1. Ta2W4PS9Se2 in P1, close pair: DFT-r2SCAN density of states within about 0.4 eV of the Fermi level 0.282 states/eV per atom
2. WGe2 in I4/mmm, Ni substituting for Ge, 10% Ni: DFT-PBEsol density of states within about 0.4 eV of the Fermi level 0.413 states/eV per atom
3. NbRh2Al3 in P4/mmm, (110) surface, 4.2 Å film: rev-vdW-DF2 (remark: doubtful: it includes the strain energy of another functional's geometry) surface energy 2.02 J/m2
4. rhombohedral Cr$_{2}$Ti$_{3}$C$_{2}$N$_{3}$ in R$\bar{3}$m, no. 166, neutral vacancy on the C sublattice, supercell size: 40 atoms, reference: pure elements: PET-OMat-S (machine-learned potential) defect formation energy 0.29 eV